Crystal & System & Functional & Remark & Migration barrier of the Pd_Cu–V_Cu complex in the [$\bar{1}$01] direction [eV] & Migration barrier of the Pd_Cu–V_Cu complex in the [1$\bar{2}$1] direction [eV] \\
\hline
Pd diffusion along the coincidence interface of Cu(111) with Ti-terminated TiN(111) & matched at 4:3 surface cells, rotated by 30°, TiN strained by -2.4% and -2.4% & DFT (r2SCAN) & this method missed its lab check; an idealized interface & 0.68 & 0.68 \\